Simulation summary

Task: estimate the ωB97X-D3(BJ) result for the reactant complex of the gas-phase reaction Zr(N(CH3)2)4 + SiH(NH2)3 → ZrH(N(CH3)2)3 + Si(NH2)3(N(CH3)2) (singlet; second reactant: a molecular model of a hydride on nitride; surface modeled: silicon nitride).
Answer: separation of the silicon and nitrogen atoms between which the reaction forms a bond 3.27 Å and silicon-nitrogen bond order from Mayer analysis for the bond that the reaction forms 0.02

Q: What does ωB97X-D3(BJ) give for the gas-phase reaction Si(CH3)2(N(CH3)2)2 + cyclo[OSiH2OSiH2OSiH2] → Si(CH3)2(N(CH3)2)(OSiH2OSiH2OSiH2N(CH3)2) (second reactant: a molecular model of a siloxane ring of three Si; surface modeled: silica)?
A: The Si–N distance in the product (broken bond) is 4.79 Å and the MBO(Si···N) for the cleaved bond in the product is 0.00.

Task: estimate the B3LYP-D4/C-PCM result for the second transition state for Si-N bond cleavage in the silicon nitride cluster model Si(NHSiH3)2F-NHSiH3 by H2SO4 in water (3 further explicit waters, etchant at 1 mol/L, its parts already together, associative path; at this point: Si-N breaks).
Answer: internuclear distance of the scissile Si–N bond to the leaving group 2.918 Å and imaginary-mode frequency νi (magnitude) 38 cm-1

Q: What does B3LYP-D4/C-PCM give for the third transition state in the aqueous cleavage of the Si-N bond of Si(NHSiH3)(OH)2-NHSiH3 (a cluster model of silicon nitride) by OH⁻ (3 further explicit waters, etchant at 1 mol/L, associative path; at this point: Si-N breaks and H transfer)?
A: The internuclear distance of the scissile Si–N bond to the leaving group is 2.345 Å and the imaginary-mode frequency νi (magnitude) is 110 cm-1.